Calculated properties

B3LYP-D4/C-PCM with 12 explicit outer waters predicts that the neutral complex [Pt(NO3)(OH)(H2O)2] in water (square planar, singlet, ligand bound by 1 O; ligand, in any protonation state: nitrate) has an average distance from platinum to the oxygen donor atoms of the ligand of 2.023 angstrom, a Pt–O(H) bond length (avg.) of 2.015 angstrom, an average Pt–OH₂ bond length of 2.054 angstrom, a number of H-bonds donated by the solute to the outer waters of 5 and a number of H-bonds accepted by the solute from the outer waters of 6.